Simulation summary

crystal; space group; method; volume [A^3/atom]
orthorhombic Co₅FeMn₆; Immm, no. 71; DFT (r2SCAN); 11.8